Simulation summary

CoAg2SiTe4 (I-4); PET-OMat-S (machine-learned potential) (remark: not the ground state; without LO-TO splitting); highest phonon wavenumber at q = 0 (without LO–TO splitting) 312 cm⁻¹